First-principles data

crystal; symmetry; case; functional; remark; result
ordered In0.125Al0.875N; Cm; erbium-for-indium substitution, chemically ordered alloy, elemental reservoirs (Δμi = 0 for all species); HSE06 hybrid DFT; "the guest's 4f shell is frozen; not checked against measurements"; "formation energy with Fermi level in mid gap -2.20 eV; most stable charge with Fermi level in mid gap 0.00 e; formation energy with Fermi level at valence band top (charge +1) -2.44 eV; formation energy with Fermi level at valence band top (charge 0) -2.20 eV"
tetragonal O3PbTi; -; Sb(Ti) center, atoms exchanged with reservoirs of the pure elements; HSE06 hybrid DFT; "a hybrid suits this metal reservoir poorly; not checked against measurements"; "formation energy with Fermi level in mid gap 6.11 eV; most stable charge with Fermi level in mid gap 1 e; formation energy with Fermi level at valence band top (charge +1) 4.54 eV; formation energy with Fermi level at valence band top (charge -1) 9.26 eV"
rhombohedral AlF3; -; Cu(Al) center, atoms exchanged with reservoirs of the pure elements; r²SCAN with HSE06 band edges; not checked against measurements; "formation energy with Fermi level in mid gap 8.54 eV; most stable charge with Fermi level in mid gap -1 e"
c-AsB; -; Ru(i) center, atoms exchanged with reservoirs of the pure elements; rev-vdW-DF2 with HSE06 band edges; "a lower state may be missing; not checked against measurements"; "formation energy with Fermi level in mid gap 5.11 eV; most stable charge with Fermi level in mid gap 0.00 e"
HfSiO4; I41/amd; interstitial Cl, with the pure elements as reservoirs; rev-vdW-DF2 with HSE06 band edges; "a lower state may be missing; not checked against measurements"; "formation energy with Fermi level in mid gap 4.81 eV; most stable charge with Fermi level in mid gap -1 e"
Al3N4Y; No. 8; Ta(Al) center, ordered compound, not a random alloy, Wyckoff site 2a, 4 × N at d_avg = 1.95 Å, Δμi = 0 for every element i (relative to the pure element); HSE06 hybrid DFT; "a hybrid suits this metal reservoir poorly; not checked against measurements"; "formation energy with Fermi level in mid gap -0.16 eV; most stable charge with Fermi level in mid gap 2 e; formation energy with Fermi level at valence band top (charge +2) -3.90 eV; formation energy with Fermi level at valence band top (charge +1) -0.99 eV; formation energy with Fermi level at valence band top (charge 0) 2.35 eV; formation energy with Fermi level at valence band top (charge -1) 6.04 eV"
alpha-As2Te3; No. 12; C(i) center, atoms exchanged with reservoirs of the pure elements; r²SCAN+rVV10 with HSE06 band edges; "a lower state may be missing; not checked against measurements"; "formation energy with Fermi level in mid gap 3.48 eV; most stable charge with Fermi level in mid gap 1 e"
2H-MoS2; No. 194; Si(i) center, atoms exchanged with reservoirs of the pure elements; r²SCAN+rVV10 with HSE06 band edges; "a lower state may be missing; not checked against measurements"; "formation energy with Fermi level in mid gap 3.09 eV; most stable charge with Fermi level in mid gap 2 e"
3C-CSi; No. 216; F(i) center, atoms exchanged with reservoirs of the pure elements; rev-vdW-DF2 with HSE06 band edges; "a lower state may be missing; not checked against measurements"; "formation energy with Fermi level in mid gap 1.89 eV; most stable charge with Fermi level in mid gap -1 e"
anatase O2Ti; No. 141; Ar(i) center, atoms exchanged with reservoirs of the pure elements; r²SCAN with HSE06 band edges; "a lower state may be missing; the guest may have taken a host atom's site; not checked against measurements"; "formation energy with Fermi level in mid gap 5.36 eV; most stable charge with Fermi level in mid gap 2 e"
YAG (Al5O12Y3); -; W(Y) center, atoms exchanged with reservoirs of the pure elements; r²SCAN with HSE06 band edges; not checked against measurements; "formation energy with Fermi level in mid gap 6.85 eV; most stable charge with Fermi level in mid gap 1 e"
As2Se3; No. 12; C(Se) center, 4i lattice site bonded to 3 As, mean bond length 2.64 Å, formation energies referenced to the elements in their standard phases; rev-vdW-DF2 with HSE06 band edges; "a lower state may be missing; not checked against measurements"; "formation energy with Fermi level in mid gap 3.77 eV; most stable charge with Fermi level in mid gap -2 e"
ordered Hf0.5Zr0.5O2; No. 4; Si(Zr) center, ordered alloy, chemical potentials referenced to the elemental phases; rev-vdW-DF2 with HSE06 band edges; not checked against measurements; "formation energy with Fermi level in mid gap 4.42 eV; most stable charge with Fermi level in mid gap 0.00 e"
zinc blende AlP; -; Zn(Al) center, atoms exchanged with reservoirs of the pure elements; HSE06 hybrid DFT; not checked against measurements; "formation energy with Fermi level in mid gap 1.28 eV; most stable charge with Fermi level in mid gap -1 e; formation energy with Fermi level at valence band top (charge 0) 2.00 eV; formation energy with Fermi level at valence band top (charge -1) 2.42 eV"
1T-HfS2; P-3m1; interstitial O, with the pure elements as reservoirs; r²SCAN+rVV10 with HSE06 band edges; "a lower state may be missing; not checked against measurements"; "formation energy with Fermi level in mid gap -1.04 eV; most stable charge with Fermi level in mid gap 0.00 e"
AlAs; -; Fe(Al) center, atoms exchanged with reservoirs of the pure elements; rev-vdW-DF2 with HSE06 band edges; not checked against measurements; "formation energy with Fermi level in mid gap 2.30 eV; most stable charge with Fermi level in mid gap 0.00 e"
ferroelectric orthorhombic HfO2; -; Nb(Hf) center, atoms exchanged with reservoirs of the pure elements; HSE06 hybrid DFT; "a hybrid suits this metal reservoir poorly; not checked against measurements"; "formation energy with Fermi level in mid gap 2.56 eV; most stable charge with Fermi level in mid gap 1 e; formation energy with Fermi level at valence band top (charge +1) -0.47 eV; formation energy with Fermi level at valence band top (charge 0) 3.37 eV; formation energy with Fermi level at valence band top (charge -1) 7.82 eV; formation energy with Fermi level at valence band top (charge -4) 24.38 eV"
wurtzite CdS; P63mc; O on S's site, with the pure elements as reservoirs; HSE06 hybrid DFT; not checked against measurements; "formation energy with Fermi level in mid gap -0.20 eV; most stable charge with Fermi level in mid gap 0.00 e; formation energy with Fermi level at valence band top (charge 0) -0.20 eV"
zeta-Nb2O5; -; Mg(Nb) center, atoms exchanged with reservoirs of the pure elements; r²SCAN with HSE06 band edges; not checked against measurements; "formation energy with Fermi level in mid gap 4.92 eV; most stable charge with Fermi level in mid gap -3 e"
O2Zr; No. 137; Ga(Zr) center, atoms exchanged with reservoirs of the pure elements; rev-vdW-DF2 with HSE06 band edges; not checked against measurements; "formation energy with Fermi level in mid gap 5.46 eV; most stable charge with Fermi level in mid gap -1 e"
bixbyite In2O3; No. 206; As(In) center, 8a site, 6-fold coordinated by O, average neighbour distance 2.18 Å, with elemental reservoirs; HSE06 hybrid DFT; "a lower state may be missing; not checked against measurements"; "formation energy with Fermi level in mid gap -0.10 eV; most stable charge with Fermi level in mid gap 2 e; formation energy with Fermi level at valence band top (charge +2) -2.70 eV"
ordered PbZr0.5Ti0.5O3; No. 160; Mo(Ti) center, atoms exchanged with reservoirs of the pure elements; HSE06 hybrid DFT; "a hybrid suits this metal reservoir poorly; not checked against measurements"; "formation energy with Fermi level in mid gap 3.63 eV; most stable charge with Fermi level in mid gap 2 e; formation energy with Fermi level at valence band top (charge +2) -0.30 eV; formation energy with Fermi level at valence band top (charge +1) 1.83 eV; formation energy with Fermi level at valence band top (charge 0) 4.34 eV; formation energy with Fermi level at valence band top (charge -1) 7.00 eV"
α-Ga2O3; -; Y(Ga) center, atoms exchanged with reservoirs of the pure elements; r²SCAN with HSE06 band edges; not checked against measurements; "formation energy with Fermi level in mid gap -3.11 eV; most stable charge with Fermi level in mid gap 0.00 e"
cubic O3Y2; -; Ar(i) center, atoms exchanged with reservoirs of the pure elements; r²SCAN with HSE06 band edges; "a lower state may be missing; not checked against measurements"; "formation energy with Fermi level in mid gap 4.24 eV; most stable charge with Fermi level in mid gap 0.00 e"
ordered Ge0.25Si0.75; No. 115; Na(Ge) center, ordered alloy, chemical potentials referenced to the elemental phases; HSE06 hybrid DFT; not checked against measurements; "formation energy with Fermi level in mid gap 4.16 eV; most stable charge with Fermi level in mid gap 0.00 e; formation energy with Fermi level at valence band top (charge +1) 3.96 eV; formation energy with Fermi level at valence band top (charge 0) 4.16 eV; formation energy with Fermi level at valence band top (charge -1) 4.88 eV"
InP; -; Be(In) center, atoms exchanged with reservoirs of the pure elements; rev-vdW-DF2 with HSE06 band edges; not checked against measurements; "formation energy with Fermi level in mid gap 0.06 eV; most stable charge with Fermi level in mid gap -1 e"
rutile MgF2; P42/mnm; Mo on Mg's site, with the pure elements as reservoirs; HSE06 hybrid DFT; "a hybrid suits this metal reservoir poorly; not checked against measurements"; "formation energy with Fermi level in mid gap 4.44 eV; most stable charge with Fermi level in mid gap 1 e; formation energy with Fermi level at valence band top (charge +3) -3.61 eV; formation energy with Fermi level at valence band top (charge +2) -2.98 eV; formation energy with Fermi level at valence band top (charge +1) -0.30 eV; formation energy with Fermi level at valence band top (charge 0) 6.83 eV"
wurtzite BeO; P63mc; interstitial Co, with the pure elements as reservoirs; HSE06 hybrid DFT; "a lower state may be missing; a hybrid suits this metal reservoir poorly; not checked against measurements"; "formation energy with Fermi level in mid gap 7.29 eV; most stable charge with Fermi level in mid gap 1 e; formation energy with Fermi level at valence band top (charge +3) -2.04 eV; formation energy with Fermi level at valence band top (charge +1) 2.51 eV; formation energy with Fermi level at valence band top (charge 0) 9.18 eV; formation energy with Fermi level at valence band top (charge -1) 16.41 eV"
N5Ta3; No. 63; Ar(i) center, atoms exchanged with reservoirs of the pure elements; r²SCAN with HSE06 band edges; "a lower state may be missing; not checked against measurements"; "formation energy with Fermi level in mid gap 3.69 eV; most stable charge with Fermi level in mid gap 0.00 e"
InN; -; O(N) center, atoms exchanged with reservoirs of the pure elements; r²SCAN with HSE06 band edges; "an unsure finite-size correction; not checked against measurements"; "formation energy with Fermi level in mid gap -3.91 eV; most stable charge with Fermi level in mid gap 1 e"
2H-Se2W; -; Zn(i) center, atoms exchanged with reservoirs of the pure elements; r²SCAN+rVV10 with HSE06 band edges; "a lower state may be missing; not checked against measurements"; "formation energy with Fermi level in mid gap 2.05 eV; most stable charge with Fermi level in mid gap 1 e"
GaN; -; C(i) center, atoms exchanged with reservoirs of the pure elements; HSE06 hybrid DFT; "a lower state may be missing; not checked against measurements"; "formation energy with Fermi level in mid gap 5.22 eV; most stable charge with Fermi level in mid gap 1 e; formation energy with Fermi level at valence band top (charge +4) 1.39 eV; formation energy with Fermi level at valence band top (charge +2) 2.02 eV; formation energy with Fermi level at valence band top (charge +1) 3.61 eV; formation energy with Fermi level at valence band top (charge 0) 5.97 eV"